LDA predicts that a 2D sheet of I1 Tl1 (in-plane εxx = εyy = +1.5%) has an ionization potential of 5.31 eV.
AM05 gives orthorhombic Cu1 In1 S1 Te1 [I2_12_12_1] ([100]–[010] shear strain: +2.4%) an energy relative to the unstrained cell of 1.481 meV/atom and a shear stress of 0.783 GPa.
HSE06 gives cubic O4 Si1 Ti1 [F-43m] a calculated smallest direct gap of 6.153 eV.
PBEsol predicts that triclinic Ru1 Sb4 [P-1] has a volume of 25.2 Å³ per atom.
PBE gives triclinic ordered Si2.25Ge0.75N4 [P1] (-0.5% (100) biaxial strain) a volume of 11.1 Å³ per atom.
PBEsol predicts that L12 MnPt3 [Pm-3m] (at 12 GPa) has a density of states within about 0.2 eV of the Fermi level of 0.798 states/eV per atom, a mean Fermi velocity of 4.126 10⁵ m/s, a spin polarisation near the Fermi level of 33.74 %, a largest spin moment on one atom of 3.606 μB, a Drude plasma energy (mean over directions) of 6.360 eV and a resistivity times mean free path, ρλ (mean over directions) of 7.338 10⁻¹⁶ Ω m². In the lab, MnPt3 (Pm-3m) at ambient pressure shows an ordered moment of 3.6 μB (for Mn).
PBE predicts that zinc-blende BN (+2.4% strain along [110], no Poisson relaxation) has an energy relative to the unstrained cell of 9.298 meV/atom and a uniaxial stress, positive in tension of 20.19 GPa.
PW91 gives trigonal O8 Si1 Sn2 Zr1 [P3m1] (same cell size and shape as TiSn2SiO8) a hole mass (harmonic mean over directions) of 3.227 m_e.